Simulation summary

monoclinic hafnium(IV) oxide in P2<sub>1</sub>/c, Vac<sub>O</sub>–H<sub>i</sub> complex, on the O site with 3 Hf neighbours at a mean 2.08 Å, net spin 0 μB at charge +3 and 1 μB at charge +2 by HISS (remark: one charge is never the lowest (negative U); the pair isn't bound at some charges; such values missed their lab check) → vertical emission energy for radiative capture of an electron by the defect in charge state +3 1.09 eV, vertical optical ionization energy, electron to the conduction band, initial charge state +2 3.79 eV
β-trisilicon tetranitride, Vac<sub>N</sub>–H<sub>i</sub> complex, on the N site with 3 Si neighbours at a mean 1.74 Å, net spin 1 μB at charge -1 and 0 μB at charge -2, in a metastable form at charge -2 by HSE06 (remark: one charge is never the lowest (negative U); such energies were too low in their lab check) → vertical emission energy for radiative capture of an electron by the defect in charge state -1 0.70 eV, vertical optical ionization energy, electron to the conduction band, initial charge state -2 2.86 eV, vertical PL energy, valence band hole captured by the defect at q = -2 2.91 eV, vertical excitation energy from the VBM to the defect level, initial charge state -1 5.06 eV
hafnium zirconate (HfZrO<sub>4</sub>) in Pc, C<sub>O</sub>, on the O site with 2 Hf + 2 Zr neighbours at a mean 2.19 Å, net spin 1 μB at charge +3 and 0 μB at charge +2 by HISS (remark: it has rearranged away from the named sites; the host also self-traps holes; such values missed their lab check) → vertical PL energy, valence band hole captured by the defect at q = +2 2.34 eV, vertical excitation energy from the VBM to the defect level, initial charge state +3 4.77 eV